First-principles data

formula; case; functional; remark; stable charge q for EF at the VBM of orthorhombic Hf0.5Zr0.5O2 [e]; stable charge q for EF at the CBM of orthorhombic Hf0.5Zr0.5O2 [e]
near-interface O vacancy complexed with 2 H atoms at o-Hf0.5Zr0.5O2(100)/a-SiO2; at a depth of 0.6 Å in amorphous SiO2 from interface 1; HISS; "one site in one model; shallow levels aren't counted; the passivant doesn't stay bonded at the defect; includes a wider rearrangement of the stack"; 4; 0.00